First-principles data

orthorhombic W₂Mo₂CH₂ (space group Pbam) / r²SCAN / net magnetic moment μ 0.00 Bohr magnetons per atom
cubic MnCo₂Ir (space group Fm-3m) / r²SCAN / net magnetic moment μ 2.19 Bohr magnetons per atom
YTi3O6 (space group Ia-3) / r2SCAN+U / net magnetic moment μ 0.00 Bohr magnetons per atom
monoclinic Ni₂Cr₂Se₅ (space group C2/c) / r2SCAN+rVV10 / net magnetic moment μ 0.00 Bohr magnetons per atom
monoclinic CuNi₂CrO₆ (space group P2₁/m) / r2SCAN+U / net magnetic moment μ 0.10 Bohr magnetons per atom
BaAs2O6 (space group R3) / r²SCAN / net magnetic moment μ 0.00 Bohr magnetons per atom
orthorhombic Mn₂Ni (space group Immm) / r²SCAN / net magnetic moment μ 0.00 Bohr magnetons per atom
CdGaAsO (space group P1) / r2SCAN+rVV10 / net magnetic moment μ 0.00 Bohr magnetons per atom
tetragonal NaMg₂AlS₄ (space group I-4) / r2SCAN+rVV10 / net magnetic moment μ 0.00 Bohr magnetons per atom
Cr3Ni3Pd (space group P4/mmm) / r²SCAN / net magnetic moment μ 0.14 Bohr magnetons per atom
triclinic Al₆O₈(O₂) (space group P-1) / r²SCAN / net magnetic moment μ 0.00 Bohr magnetons per atom
Li2CoO2 (space group P-3m1) / r2SCAN+U / net magnetic moment μ 0.00 Bohr magnetons per atom
cubic Bi₂Se₃ (space group Fd-3m) / r2SCAN+rVV10 / net magnetic moment μ 0.00 Bohr magnetons per atom
monoclinic LiGaI₄ (space group P2₁/c) / r2SCAN+rVV10 / net magnetic moment μ 0.00 Bohr magnetons per atom
monoclinic Mn₄Al₃Si₅ (space group C2) / r²SCAN / net magnetic moment μ 0.00 Bohr magnetons per atom
rhombohedral MnAu₂Sn₃ (space group R3m) / r²SCAN / net magnetic moment μ 0.73 Bohr magnetons per atom
orthorhombic In₂Sn₂S₅ (space group Cmc2₁) / r2SCAN+rVV10 / net magnetic moment μ 0.00 Bohr magnetons per atom
tetragonal Li₃Mn₄CuP₄ (space group P-42m) / r²SCAN / net magnetic moment μ 0.00 Bohr magnetons per atom
tetragonal AlTiTaO₆ (space group P4₂nm) / r²SCAN / net magnetic moment μ 0.00 Bohr magnetons per atom
hexagonal Zr₃MoN₅ (space group P6₃/mcm) / r²SCAN (remark: the magnetic order is undecided) / net magnetic moment μ 0.00 Bohr magnetons per atom
rhombohedral ordered Hg₀.₂₅Zn₀.₇₅Se₀.₇₅S₀.₂₅ (space group R3m) / r²SCAN / net magnetic moment μ 0.00 Bohr magnetons per atom
rhombohedral PbMnZrO₅ (space group R3) / r2SCAN+U+rVV10 (remark: the magnetic order is undecided) / net magnetic moment μ 0.38 Bohr magnetons per atom
orthorhombic Ni₂Pd₆Te (space group Cmmm) / r²SCAN (remark: the magnetic order is undecided) / net magnetic moment μ 0.30 Bohr magnetons per atom
triclinic Au₂CSe (space group P1) / r2SCAN+rVV10 / net magnetic moment μ 0.00 Bohr magnetons per atom
hexagonal FeSc₂Ga₂O₆N (space group P6₃mc) / r2SCAN+U / net magnetic moment μ 0.00 Bohr magnetons per atom
hexagonal Sc₂VFe₃ (space group P6₃/mmc) / r²SCAN / net magnetic moment μ 0.44 Bohr magnetons per atom
Mn2Pd (space group Cmmm) / r²SCAN / net magnetic moment μ 0.00 Bohr magnetons per atom
CoIr (space group R-3m) / r²SCAN / net magnetic moment μ 0.00 Bohr magnetons per atom
monoclinic KAl₂SbO₆ (space group C2/m) / r²SCAN / net magnetic moment μ 0.00 Bohr magnetons per atom
orthorhombic FeO₂ (space group Pbcn) / r²SCAN / net magnetic moment μ 0.00 Bohr magnetons per atom
monoclinic LiMnO₂ (space group P2₁/c) / r2SCANh / net magnetic moment μ 0.00 Bohr magnetons per atom
BaMgPF (space group P4/nmm) / r²SCAN / net magnetic moment μ 0.00 Bohr magnetons per atom